DFT results

optB88-vdW//r2SCAN+rVV10 run on amorphous Si3N4 surface with 4.3 NH2 nm⁻² and 4.3 NH nm⁻², reaction WF6 → WF5* + F* at a full inhibitor layer of acetic acid (bound by AcOH + NH2* → C2H3O2* + NH3; 4.3 per nm²), less one molecule per cell,, A = 1.16 nm² per cell (remark: not checked against measurements; its edge-sharing tetrahedra may be unusually reactive; one patch of a glass that a learned potential made; the slab has a lower form) finished: energy of the transition state with respect to the separated reactants = -0.09 eV, energy barrier with respect to the adsorbed state = 0.64 eV, shift of the transition-state energy by the inhibitor, inhibited less uninhibited surface, each at its best site = 0.38 eV, adsorbed-product state energy with respect to the isolated reactants = -1.08 eV
PBE0-D3(BJ) on r2SCAN+rVV10 geometries run on amorphous MgSiO3, reaction Si-O + NH3 → Si-NH2 + H-O of one molecule with one Si-O bond, at one 1.61 Å bond picked as typical, with the attacked Si bonded to 4 O, and the leaving O to 1 Si and 3 Mg at angles of 82°, 99° and 113° to the bond (remark: barely checked against measurements; a learned potential made the glass; other bonds change too; probably about 0.2 eV too low, to judge by coupled cluster on molecules; the search is unsure in glasses with a metal; the attacked bond doesn't fully break) finished: transition-state energy relative to the gas-phase molecule and pristine glass = 2.38 eV
HSE06-D3(BJ)//r2SCAN+rVV10 run on methyl-terminated amorphous SiO2 with residual OH (2.8 Si-CH3 and 1.4 OH per nm²), a model of SiOCH, reaction Ru(tmm)(CO)3 → Ru(tmm)(CO)2* + CO (Ru(tmm)(CO)3 = tricarbonyl(trimethylenemethane)ruthenium) at a full inhibitor layer of bis(dimethylamino)dimethylsilane (bound by SiMe2(NMe2)2 + H* → SiC4H12N* + C2H7N; 0.7 per nm²), A = 1.45 nm² per cell (remark: not checked against measurements; from a constrained structure, not a true saddle; one patch of a glass that a learned potential made; the constraint may raise the top; the slab may have a lower form) finished: energy of the transition state with respect to the separated reactants = 2.20 eV, energy barrier with respect to the adsorbed state = 2.87 eV, shift of the transition-state energy by the inhibitor, inhibited less uninhibited surface, each at its best site = 1.04 eV
rev-vdW-DF2 on r2SCAN+rVV10 geometries run on amorphous SiOCN (hydrogen content 11 at.%, cell composition Si40O40N18C10H14), reaction Si-N + NH3 → Si-NH2 + H-N of one molecule with one Si-N bond, one representative bond, length 1.77 Å, reacting Si center with 1 O and 3 N neighbors, departing N with 3 Si at 119° and 122° relative to the bond (remark: barely checked against measurements; the glass is a bond-switching model; probably about 0.2 eV too low, to judge by coupled cluster on molecules; the highest of 2 saddles) finished: transition-state energy relative to the gas-phase molecule and pristine glass = 2.52 eV, ΔE‡ relative to the molecule's lowest minimum beside the bond = 2.97 eV
optB88-vdW//r2SCAN+rVV10 run on bare molybdenum(110), reaction [C4H9S]* + GaMe3 → Me* + [C4H9S]GaMe2 (GaMe3 = trimethylgallium) at a full inhibitor layer of butanethiol (bound by BuSH → C4H9S* + ½ H2; 5.9 per nm²), less one molecule per cell,, A = 1.54 nm² per cell (remark: not checked against measurements; from a constrained structure, not a true saddle; the top may be a constrained point on the way into the layer) finished: energy of the transition state with respect to the separated reactants = 1.05 eV, energy barrier with respect to the adsorbed state = 1.60 eV
optB88-vdW//r2SCAN+rVV10 run on clean TiN(100) surface, reaction [C4H9S]* + RuCp2 → C5H5* + [C4H9S]Ru(C5H5) (RuCp2 = bis(cyclopentadienyl)ruthenium) at a full inhibitor layer of butanethiol (bound by BuSH → C4H9S* + ½ H2; 5.6 per nm²), A = 1.78 nm² per cell (remark: not checked against measurements; from a constrained structure, not a true saddle; the reference layer relaxed to a lower form) finished: energy of the transition state with respect to the separated reactants = 6.56 eV, energy barrier with respect to the adsorbed state = 7.14 eV
optB88-vdW//r2SCAN+rVV10 run on bare tungsten(110), reaction HfCp(NMe2)3 → Hf(C5H5)(NMe2)2* + NMe2* (HfCp(NMe2)3 = (cyclopentadienyl)tris(dimethylamido)hafnium) at a full inhibitor layer of isopropanol (bound by iPrOH → C3H7O* + ½ H2; 4.0 per nm²), A = 1.48 nm² per cell (remark: not checked against measurements) finished: energy of the transition state with respect to the separated reactants = 2.34 eV, energy barrier with respect to the adsorbed state = 3.30 eV, shift of the transition-state energy by the inhibitor, inhibited less uninhibited surface, each at its best site = 4.58 eV
HSE06-D3(BJ)//r2SCAN+rVV10 run on amorphous Ta2O5 with 4.7 OH per nm², reaction [C6H6N]* + Ru(tmm)(CO)3 → [C6H6N]Ru(tmm)(CO)2* + CO (Ru(tmm)(CO)3 = tricarbonyl(trimethylenemethane)ruthenium) at a full inhibitor layer of aniline (bound by aniline + OH* → C6H6N* + H2O; 3.9 per nm²), 1.27 nm² cell (remark: not checked against measurements; one patch of a glass that a learned potential made; the slab has a lower form) finished: energy of the transition state with respect to the separated reactants = 1.94 eV, energy barrier with respect to the adsorbed state = 2.50 eV, adsorbed-product state energy with respect to the isolated reactants = 1.92 eV, overall reaction energy, separated reactants to separated products = 1.93 eV
r2SCAN+rVV10 run on bare ruthenium(0001), reaction [C4H9S]* + Hf(NO3)4 → NO3* + [C4H9S]Hf(NO3)3 at a full inhibitor layer of butanethiol (bound by BuSH → C4H9S* + ½ H2; 5.7 per nm²), less one molecule per cell,, A = 1.57 nm² per cell (remark: not checked against measurements; from a constrained structure, not a true saddle; the top may be a constrained point on the way into the layer) finished: energy of the transition state with respect to the separated reactants = -0.12 eV
optB88-vdW//r2SCAN+rVV10 run on bare Cu(111), reaction Hf(NEtMe)4 → C12H31HfN4* + H* (by C-H scission; Hf(NEtMe)4 = tetrakis(ethylmethylamido)hafnium) at a full inhibitor layer of pyridine (bound by pyridine → C5H4N* + ½ H2; 4.7 per nm²), 1.48 nm² cell (remark: not checked against measurements; a higher saddle may lie on the way; the inhibitors move aside, over an unknown barrier) finished: energy of the transition state with respect to the separated reactants = 1.94 eV, energy barrier with respect to the adsorbed state = 2.88 eV, shift of the transition-state energy by the inhibitor, inhibited less uninhibited surface, each at its best site = 2.86 eV
rev-vdW-DF2//r2SCAN+rVV10 run on a-Al2O3 (7.2 OH/nm²), reaction MoCl5 → MoCl4* + Cl* at a full inhibitor layer of methanesulfonic acid (bound by MeSO3H + OH* → CH3SO3* + H2O; 3.6 per nm²), less one molecule per cell,, A = 1.11 nm² per cell (remark: not checked against measurements; an unconfirmed saddle; one patch of a glass that a learned potential made; the slab has a lower form) finished: energy of the transition state with respect to the separated reactants = -0.39 eV, energy barrier with respect to the adsorbed state = 0.52 eV, shift of the transition-state energy by the inhibitor, inhibited less uninhibited surface, each at its best site = 1.02 eV
r2SCAN on r2SCAN+rVV10 geometries run on a-SiCN:H (39 at.% H, Si36N22C28H54), reaction Si-N + NH3 → Si-NH2 + H-N of one molecule with one Si-N bond, search over bonds of this kind, lowest result (remark: barely checked against measurements; the glass is a bond-switching model; probably about 0.2 eV too low, to judge by coupled cluster on molecules) finished: transition-state energy relative to the gas-phase molecule and pristine glass = 0.95 eV
ωB97M-V//r2SCAN+rVV10 run on a-TiO2 (4.1 OH/nm²), reaction [C5H7O2]* + Ru(tmm)(CO)3 → [C5H7O2]Ru(tmm)(CO)2* + CO (Ru(tmm)(CO)3 = tricarbonyl(trimethylenemethane)ruthenium) at a full inhibitor layer of acetylacetone (enol) (bound by Hacac + OH* → C5H7O2* + H2O; 2.0 per nm²), less one molecule per cell,, A = 1.46 nm² per cell (remark: not checked against measurements; an unconfirmed saddle; one patch of a glass that a learned potential made) finished: energy of the transition state with respect to the separated reactants = 1.07 eV, energy barrier with respect to the adsorbed state = 1.92 eV
rev-vdW-DF2//r2SCAN+rVV10 run on Si(100)-(2×1), with one H on each dimer atom, reaction Si-H* + MoCl5 → Si-MoCl4* + HCl at a full inhibitor layer of butylphosphonic acid (bound by BuPO3H2 + H* → PC4H10O3* + H2; 5.1 per nm²), less one molecule per cell,, 1.18 nm² cell (remark: not checked against measurements; a higher saddle may lie on the way; an unconfirmed saddle) finished: energy of the transition state with respect to the separated reactants = 2.37 eV, energy barrier with respect to the adsorbed state = 3.01 eV, shift of the transition-state energy by the inhibitor, inhibited less uninhibited surface, each at its best site = 2.35 eV
HSE06-D3(BJ)//r2SCAN+rVV10 run on amorphous HfO2 with 6.7 OH per nm², reaction O-H* + Hf(MeCp)2Me(OMe) → O-Hf(MeCp)2(OMe)* + CH4 (Hf(MeCp)2Me(OMe) = methoxo(methyl)bis(methylcyclopentadienyl)hafnium) at a full inhibitor layer of butylphosphonic acid (bound by BuPO3H2 + OH* → PC4H10O3* + H2O; 3.3 per nm²), less one molecule per cell,, 1.19 nm² cell (remark: not checked against measurements; an unconfirmed saddle; one patch of a glass that a learned potential made) finished: energy of the transition state with respect to the separated reactants = -0.36 eV, energy barrier with respect to the adsorbed state = 0.92 eV, shift of the transition-state energy by the inhibitor, inhibited less uninhibited surface, each at its best site = 0.31 eV
rev-vdW-DF2 on r2SCAN+rVV10 geometries run on amorphous silicon oxycarbide with 9% C and no H (modelled as Si42C10O64), reaction Si-C + H2O → Si-OH + H-C of one molecule with one Si-C bond, lowest found in a search over such bonds (remark: barely checked against measurements; the glass is a bond-switching model; probably about 0.2 eV too low, to judge by coupled cluster on molecules) finished: transition-state energy relative to the gas-phase molecule and pristine glass = 0.41 eV
ωB97M-V//r2SCAN+rVV10 run on hydroxylated monoclinic ZrO2(-111), with 4.5 bridging OH per nm², reaction Ru(tmm)(CO)3 → Ru(tmm)(CO)2* + CO (Ru(tmm)(CO)3 = tricarbonyl(trimethylenemethane)ruthenium) at a full inhibitor layer of butanethiol (bound by BuSH + OH* → C4H9S* + H2O; 3.0 per nm²), less one molecule per cell,, 1.33 nm² cell (remark: not checked against measurements; from a constrained structure, not a true saddle; the constraint may raise the top) finished: energy of the transition state with respect to the separated reactants = 0.73 eV, energy barrier with respect to the adsorbed state = 1.79 eV, shift of the transition-state energy by the inhibitor, inhibited less uninhibited surface, each at its best site = 0.05 eV
r2SCAN on r2SCAN+rVV10 geometries run on amorphous SrTiO3, reaction Ti-O + H2O → Ti-OH + H-O of one molecule with one Ti-O bond, lowest found in a search over such bonds (remark: barely checked against measurements; a learned potential made the glass; probably about 0.2 eV too low, to judge by coupled cluster on molecules; the search is unsure in glasses with a metal; the molecule may have easier ways to react; the attacked bond doesn't fully break; a higher saddle may lie on the way) finished: transition-state energy relative to the gas-phase molecule and pristine glass = -0.40 eV